Hf5Si3 (space group P63/mcm)
functional: DFT (r2SCAN)
elastic shear modulus: 95.1 GPa
tensile modulus: 235 GPa
Poisson's ratio (μ): 0.23
density: 11.1 g/cm3
bulk modulus (K): 147 GPa
universal elastic anisotropy index: 0.09
lab value: density 10.8 g/cm³ (D8_8 hexagonal, calculated from lattice constants)

Sc2IrAg (space group Fm-3m)
functional: DFT (r2SCAN)
elastic shear modulus: 40.1 GPa
tensile modulus: 109 GPa
Poisson's ratio (μ): 0.36
density: 9.02 g/cm3
bulk modulus (K): 132 GPa
universal elastic anisotropy index: 0.43

La2IrAgZn (space group P21/m)
functional: DFT (r2SCAN)
elastic shear modulus: 15.2 GPa
tensile modulus: 41.8 GPa
Poisson's ratio (μ): 0.37
density: 8.63 g/cm3
bulk modulus (K): 52.2 GPa
universal elastic anisotropy index: 1.3

PdPtB (space group Pmn21, no. 31)
functional: DFT (r2SCAN)
elastic shear modulus: 46.6 GPa
tensile modulus: 130 GPa
Poisson's ratio (μ): 0.40
density: 13.4 g/cm3
bulk modulus (K): 209 GPa
universal elastic anisotropy index: 2.7

Zr3Ti3SiAs2 (space group P-62m)
functional: DFT (r2SCAN)
elastic shear modulus: 90.4 GPa
tensile modulus: 225 GPa
Poisson's ratio (μ): 0.24
density: 6.24 g/cm3
bulk modulus (K): 146 GPa
universal elastic anisotropy index: 0.07

MgAg2Cd (space group Fm-3m)
functional: DFT (r2SCAN)
elastic shear modulus: 25.2 GPa
tensile modulus: 68.5 GPa
Poisson's ratio (μ): 0.36
density: 8.00 g/cm3
bulk modulus (K): 81.1 GPa
universal elastic anisotropy index: 7.1

Ca2AgGe2Si (space group Fmmm, no. 69)
functional: DFT (r2SCAN)
elastic shear modulus: 41.5 GPa
tensile modulus: 102 GPa
Poisson's ratio (μ): 0.23
density: 4.48 g/cm3
bulk modulus (K): 56.9 GPa
universal elastic anisotropy index: 0.88

BaAuAl2Si (space group I4mm, no. 107)
functional: DFT (r2SCAN)
elastic shear modulus: 43.5 GPa
tensile modulus: 109 GPa
Poisson's ratio (μ): 0.25
density: 6.34 g/cm3
bulk modulus (K): 71.6 GPa
universal elastic anisotropy index: 0.50

Fe3CoAs4 (space group Pm, no. 6)
functional: DFT (r2SCAN)
elastic shear modulus: 81.4 GPa
tensile modulus: 190 GPa
Poisson's ratio (μ): 0.16
density: 7.87 g/cm3
bulk modulus (K): 92.8 GPa
universal elastic anisotropy index: 0.35

NaIn(IO3)4 (space group P21/c, no. 14)
functional: r2SCAN+rVV10
elastic shear modulus: 23.9 GPa
tensile modulus: 60.1 GPa
Poisson's ratio (μ): 0.26
density: 5.21 g/cm3
bulk modulus (K): 40.5 GPa
universal elastic anisotropy index: 2.1

Zr2TiCu (space group P4/mmm, no. 123)
functional: DFT (r2SCAN)
elastic shear modulus: 47.9 GPa
tensile modulus: 126 GPa
Poisson's ratio (μ): 0.31
density: 6.51 g/cm3
bulk modulus (K): 112 GPa
universal elastic anisotropy index: 0.60

KMgH3 (space group Pm-3m, no. 221)
functional: DFT (r2SCAN)
elastic shear modulus: 34.9 GPa
tensile modulus: 80.0 GPa
Poisson's ratio (μ): 0.14
density: 1.73 g/cm3
bulk modulus (K): 37.5 GPa
universal elastic anisotropy index: 0.27

Zn3In2S6 (space group P3m1, no. 156)
functional: r2SCAN+rVV10
elastic shear modulus: 25.5 GPa
tensile modulus: 68.0 GPa
Poisson's ratio (μ): 0.33
density: 4.38 g/cm3
bulk modulus (K): 67.7 GPa
universal elastic anisotropy index: 0.38
lab value: Zn3In2S6 (hexagonal): density 4.23 g/cm³

NbSb3(PO4)6 (space group R3, no. 146)
functional: DFT (r2SCAN)
elastic shear modulus: 30.4 GPa
tensile modulus: 78.5 GPa
Poisson's ratio (μ): 0.29
density: 3.62 g/cm3
bulk modulus (K): 62.5 GPa
universal elastic anisotropy index: 1.3

HfFeGa (space group Amm2)
functional: DFT (r2SCAN)
elastic shear modulus: 83.2 GPa
tensile modulus: 208 GPa
Poisson's ratio (μ): 0.25
density: 10.9 g/cm3
bulk modulus (K): 139 GPa
universal elastic anisotropy index: 0.11

Ba2GeSe4 (space group P21/m)
functional: r2SCAN+rVV10
elastic shear modulus: 15.8 GPa
tensile modulus: 40.5 GPa
Poisson's ratio (μ): 0.29
density: 5.13 g/cm3
bulk modulus (K): 30.5 GPa
universal elastic anisotropy index: 1.8